Computed values

According to r2SCAN, TlCuZn6Be6S14 [R3] has an energy of formation of -0.9 eV per atom.
At the a calculation of Ce³⁺'s light (r2SCAN+U ΔSCF and a learned potential's force constants) level, Sr2LaAlO5 [P21/c] shows a width of each of Ce³⁺'s two emission bands at 300 K of 247 meV.
According to r2SCAN, CsBa7Hf8N16 [Amm2] (remark: the magnetic order is undecided) has a largest atomic moment of 0.10 μB, a magnetisation of 0.01 T and a size of the spin polarisation at Fermi level of 29 %.
According to r2SCAN, an O interstitial in Nb3As [Pm-3n] has a change of the cell's net moment with one O atom added of 0.00 μB.
At the r2SCAN+U level, Gd15MgTi15SiO48 [P1] shows an energy of formation of -3.5 eV per atom.
At the r2SCAN level, sodium ditungstate (Na2W2O7) [P21/c] shows an energy of formation of -2.3 eV per atom. When Na2W2O7 (Cmce) is measured, the formation enthalpy is -574.8 kcal/mol, or -2.266 eV/atom (298 K).
According to HSE06 with spin-orbit coupling where it matters, over all directions, BeSi4O9 [Ccc2] has a mean electron mass of 0.53 electron masses.
According to r2SCAN, the Sc3WRu4 (11-26) surface [R-3m] has a surface energy of 2.6 J/m².
According to r2SCAN, MgFeIr2 [P4/mmm] has a net moment of 0.0 μB per atom.
At the r2SCAN+U level, Cs16Li16Co7O28(BO3)F [P1] shows a bulk modulus of 38 GPa.
At the r2SCAN level, Sc4Ti2C4NBr [P-3m1] shows a share of the equilibrium shape on its main form of face of 72 %, an elongation of the equilibrium shape of 1, a sphericity of the equilibrium shape of 0.57 and a formation energy of a 5 nm particle of -1.025 eV per atom.
At the r2SCAN level, LiTa3N4 [Pm-3m] shows a net moment of 0.0 μB per atom.
At the r2SCAN level, KTl3UO5 [Cm] shows a net moment of 0.0 μB per atom.
According to r2SCAN, TlB3O5 [P212121] has a bulk modulus of 27 GPa.
At the r2SCAN level, the Hf3As2 (013) surface [Pnma] shows a work function of 3.7 eV.
According to r2SCAN, the Hf2Zr6N (11-20) surface [P-3m1] has a work function of 3.1 eV.
At the r2SCAN level, BaSr2IF5 [P4/nmm] shows a net moment of 0.0 μB per atom.
At the r2SCAN level, the Sr2MgTeO6 (110) surface [I4/m] shows a surface energy of 1.4 J/m².
At the r2SCAN level, the In4Ga2O9 (310) surface [Cmcm] shows a surface energy of 1.2 J/m².
According to r2SCAN, Rb2NaGdH6 [Fm-3m] (remark: the magnetic order is undecided) has a largest atomic moment of 6.84 μB, a magnetisation of 0.00 T and a lead of parallel spins over the best other order of -0.4 meV per magnetic atom.
According to r2SCAN, niobium (Nb) [Pmma] has an energy of formation of 0.0 eV per atom.
At the r2SCAN level, the InGaO3 (112) surface [Pna21] shows a surface energy of 1.3 J/m².
At the DD-r2SCANH with spin-orbit coupling level, cubic double perovskite strontium aluminum tantalate shows an excess of the least direct gap over the band gap by DD-r2SCANH of 0.00 eV.
According to r2SCAN, Y7CmSi8O28 [P1] has a volume of 13 Å³ per atom.
At the r2SCAN+rVV10, against HSE06's band edges level, interstitial H in W3SeS5 [Cc] shows a defect's donor level, below the conduction-band bottom of 0.41 eV, a defect's acceptor level, above the valence-band top of 1.14 eV, a defect's deepest level, from the nearer band edge of 0.41 eV and a formation energy of interstitial H⁺ at the valence-band top of 1.39 eV.
At the HSE06+D3 level, PbF3 [P2/c] shows an energy of formation of -2.1 eV per atom.
At the r2SCAN+U level, perovskite calcium ferrate(IV) [Pnma] shows an energy of formation of -2.2 eV per atom.
At the r2SCAN level, Bi2Ni9Se2S6 [Pmmm] shows a shear modulus of 48 GPa and a Young's modulus of 127 GPa.
At the r2SCAN level, Zr5Sn2N4 [P-3m1] shows a net moment of 0.0 μB per atom.
At the r2SCAN+rVV10 level, wurtzite CuI [P63mc] (remark: with spin-orbit coupling) shows an energy above competing phases of 36 meV/atom.
According to HSE06+D3, CuBe2GaTe4 [Pc] has a volume of 24 Å³ per atom.
According to r2SCAN+rVV10, ordered Hg0.6Cd0.4BeTe2 [C2] has a theoretical band gap of 1.7 eV.